Task: estimate the MACE-MPA-0+D3(BJ) (machine-learned potential) result for CdSSe4 (Pmn21) (+1.6% uniaxial strain along [100]).
Answer: cell volume per atom 31.4 Å3/atom

Task: estimate the DFT (PBEsol) result for ordered Ge0.0625Si0.9375 (Amm2) (-2.4% biaxial strain in the (010) plane).
Answer: cell volume per atom 19.6 Å3/atom